orthorhombic NaBiSn2S4 (space group Fmm2) / r2SCAN meta-GGA / ε′(633 nm): 15 / imaginary part of the dielectric constant at a wavelength of 633 nm: 12
Na3Sc2RhO6 (space group C2/m) / r²SCAN shifted to the HSE06 gap / RI (long-wavelength limit): 1.98 / high-frequency dielectric constant ε∞: 3.94 / index of refraction at 589 nm: 2.03 / long-wavelength birefringence: 0.162 / refractive-index anisotropy at 589 nm: 0.183 / Abbe number (νd): 28
beta-hafnium molybdate / r²SCAN shifted to the HSE06 gap / refractive index n for 589 nm light polarised at 19° to the c axis: 2.14 / refractive index nb at 589 nm: 2.27 / refractive index at 589 nm for light polarized at 14° to a: 2.31
tetragonal YTaNbIr2 (space group I-4m2) / r2SCAN meta-GGA / compression modulus: 177 GPa
Cs4Sb2S5 (space group Cm) / r²SCAN+rVV10 shifted to the HSE06 gap / RI (long-wavelength limit): 2.01 / high-frequency dielectric constant ε∞: 4.05 / index of refraction at 589 nm: 2.12 / long-wavelength birefringence: 0.122 / refractive-index anisotropy at 589 nm: 0.153 / Abbe number (νd): 12
CuNi5S8 (space group F-43m) / r2SCAN meta-GGA / ΔEf: -0.5 eV atom⁻¹
rhombohedral CuInTi4Se8 (space group R3m) / r2SCAN meta-GGA / electron effective mass for density of states calculations: 9.3 m0 / conduction band effective density of states Nc at 300 K: 7.1e+20 cm⁻³ / CB1–CB2 separation within the CBM spin channel: 0.00 eV / mh: 8.1 m0 / valence band DOS mass: 13 m0 / Nv at 300 K: 1.1e+21 cm⁻³
orthorhombic ZrTiMo (space group Imma) / r2SCAN meta-GGA / unscreened Drude plasma energy: 3.80 eV / minimum unscreened plasma energy over polarizations: 3.17 eV / energy of the lowest-lying plasmon: 10.39 eV / solar absorptance αs (opaque): 36 % / visible light transmittance of a 10 nm film: 12 % / energy width ΔE of the hyperbolic window: 0.00 eV
monoclinic Y2WCoSi2C (space group Cm) / r2SCAN meta-GGA / compression modulus: 131 GPa
Mg2MnSnO6 (space group R3) / r²SCAN+U / O 2p orbital occupancy per atom: 5.2 / barycentre of the filled part of the O 2p band referenced to the valence band edge Ev: -2.06 eV
K3La2AcS6 (space group C2/m) / r²SCAN+rVV10 shifted to the HSE06 gap / RI (long-wavelength limit): 2.11 / high-frequency dielectric constant ε∞: 4.47 / index of refraction at 589 nm: 2.21 / long-wavelength birefringence: 0.109 / refractive-index anisotropy at 589 nm: 0.133 / Abbe number (νd): 16
tetragonal Tl2OsCl6 (thallium(I) hexachloroosmate(IV)) (space group I4/mmm) / r²SCAN+rVV10 / me* (∥ ab): 6.7 m0 / conduction-band effective mass along c: 4.4 m0
orthorhombic BiMnAlO5 (space group Pbam) / r²SCAN+U / hole effective mass along c: 1.6 m0 / effective mass of holes in the b direction: 1.8 m0 / a-axis hole mass mh,a: 3.2 m0
CeMnAl2 (space group Cmcm) / r2SCAN meta-GGA / ΔEf: -0.4 eV atom⁻¹
tetragonal Mg5Ag4 (space group I4/mmm) / r2SCAN meta-GGA / interband imaginary permittivity ε″ at 3 eV: 6.4 / interband imaginary permittivity ε″ at 5 eV: 1.9
monoclinic ZnTeO4 (space group P2/c) / HSE06 hybrid DFT / calculated Eg: 2.7 eV
spinel Lu2FeS4 / r2SCAN meta-GGA / largest magnetic moment from the spin density integrated over an atomic sphere: 3.39 μB
monoclinic Ba3IrC4 (space group C2/m) / r2SCAN meta-GGA / Fermi-level DOS including spin-orbit effects: 0.36 per eV per atom
monoclinic K3Ce2ThSe6 (space group C2/m) / r²SCAN+rVV10 / K 3p orbital occupancy per atom: 6.0 / occupied K 3p band center relative to the Fermi level: -15.47 eV / Ce 5d orbital occupancy per atom: 1.8 / Ce 4f orbital occupancy per atom: 1.3 / occupied Ce 4f band center relative to the Fermi level: -0.89 eV / Th 6d orbital occupancy per atom: 2.4
cubic Pd3HgH (space group Pm-3m) / r2SCAN meta-GGA / unscreened Drude plasma energy: 5.31 eV / plasmonic figure of merit −ε′/ε″ at 633 nm: 0.25 / solar absorptance αs (opaque): 41 % / visible light transmittance of a 10 nm film: 26 % / average interband contribution to Im(ε) in the 800–2500 nm range: 20
rhombohedral HfHSeI (space group R3m) / HSE06 hybrid DFT / calculated minimum direct band gap: 2.95 eV / calculated band gap including spin-orbit coupling: 2.33 eV / calculated minimum vertical band gap in the presence of SOC: 2.76 eV
orthorhombic TlAlOS (space group Pca2_1) / r²SCAN+rVV10 shifted to the HSE06 gap / calculated absorption onset energy minus bandgap: 1.00 eV / direct absorption onset at α = 10 μm⁻¹: 3.46 eV / α at 589 nm (direct transitions only): 0.00 per μm / ideal solar cell efficiency η (thickness L = 0.5 μm, direct absorption): 5.9 %
Sc3Hf5N8 (space group R-3m) / r2SCAN meta-GGA / L* (CIELAB colour): 96 / redness (a*): -15 / CIE b*: 45 / chroma C*: 47
monoclinic ScSe2 (space group C2/m) / r2SCAN meta-GGA / average Sc Bader charge: 1.79 e / average Se Bader charge: -0.90 e